Computed values

When neutral Li in an interstitial position in sodium bismuth tin oxide (NaBiSn2O6) (R3) (periodic cell with 30 atoms) is calculated with DFT-PBE, the theoretical widest DOS gap near the Fermi level E_F is 1.856 eV and the theoretical gap between the highest occupied and lowest unoccupied levels is 0.000 eV.
When a neutral S-on-Cd antisite defect (site 2 of 3) in zinc cadmium sulfide (ZnCd3S4) (Cm) (periodic cell with 32 atoms) is calculated with HSE06@PBE, the theoretical widest DOS gap near the Fermi level E_F is 1.876 eV and the theoretical gap between the highest occupied and lowest unoccupied levels is 1.876 eV.